Computed values

crystal	space group	system	theory	remark	result
CsCl-type SiCo	Pm-3m	Pt substituting for Co, 1 in 16	GGA-PBE	doubtful	density of states within about 0.4 eV of the Fermi level 0.667 states/eV per atom; spin polarisation near the Fermi level -41.05 %; net spin moment of the cell 9.027 μB
TaSi2	-	(0001)-oriented film, about 11 Å thick, with Mo for the outermost Ta	r2SCAN+SOC	-	density of states within about 0.2 eV of the Fermi level 0.491 states/eV per atom
Ru3Ga(100) surface	I4/mmm, tetragonal	3.7 Å film	r²SCAN	-	density of states within about 0.2 eV of the Fermi level 0.768 states/eV per atom
InAl5Sb6	C222, orthorhombic	neutral H interstitial (H_i), 24-atom cell, from the pure elements	TPSS	doubtful: it includes the strain energy of another functional's geometry	formation energy 1.2 eV
Al4As3Bi	P3m1	neutral Al vacancy (site 3 of 4), 32-atom cell	GGA-PBE	doubtful	net spin moment of the cell 0.377 μB; largest spin moment on one atom 0.084 μB
Mg2Zn2SnGe3O12	R3, rhombohedral	-	rigid-ion Morse (force field)	-	shear modulus (Hill average) 79.21 GPa; Young's modulus (Hill average) 206.8 GPa; elastic constant C11 350.1 GPa; elastic constant C12 142.5 GPa; elastic constant C13 86.52 GPa; elastic constant C33 284.5 GPa
W3TaS7Se	P3m1, trigonal	-	PBE+D3(BJ)	-	density of states within about 0.4 eV of the Fermi level 0.181 states/eV per atom
InGaSe2	P-3m1	Ge substituting for Ga, under -1.2% of biaxial strain in the (0001) plane, 1 in 8	PBE+D3(BJ)	doubtful: the moment doesn't fit the electron count, so bands are partly filled on this k-mesh	net spin moment of the cell 0.675 μB; largest spin moment on one atom 0.096 μB
Ti2Cu12AlNi	Fmm2, orthorhombic	-	MACE-MPA-0 (machine-learned potential)	-	bulk modulus 138 GPa
RuIrGeSi(110) surface	P4mm, tetragonal	4.1 Å film	r²SCAN	-	surface energy 1.5 J/m2
CaCdAsBr	P-6m2, hexagonal	-	HSE	-	calculated smallest direct gap 0.569 eV
tetragonal FeTe	P4/nmm, tetragonal	two-dimensional structure, 4 layers	PBE+D3(BJ)	-	magnetic moment 1.0 μB/atom
Cs2O	R-3m	(11-20) surface, 6.4 Å film	DFT-LDA	-	ionization potential 2.1 eV
In5P2As2Sb	Imm2	-	MACE-MPA-0+D3(BJ) (machine-learned potential)	-	shear modulus (Hill average) 21.18 GPa; Young's modulus (Hill average) 56.68 GPa; Poisson's ratio (Hill average) 0.338; Vickers hardness (empirical estimate) 3.198 GPa; longitudinal speed of sound in a polycrystal 4.052 km/s; transverse speed of sound in a polycrystal 2.003 km/s
Zn3Cd2HgS6	Pm, monoclinic	-	Stillinger-Weber (force field)	-	transverse speed of sound in a polycrystal 2.413 km/s; elastic Debye temperature 286.5 K
rock-salt AgCl	Fm-3m	(001) surface, 11.2 Å film	GGA-PBE	-	surface energy 0.1 J/m2